| Compound | Symmetry | Functional | Remark | Energy of formation [eV/atom] |
|---|---|---|---|---|
| ScCu$_2$InO$_4$ | C2/m, no. 12 | r2SCAN meta-GGA | doubtful: it includes the strain energy of another functional's geometry | -1.93 |
| In$_4$PAs$_3$ | Cm, no. 8 | SevenNet-0 (machine-learned potential) | - | -0.22 |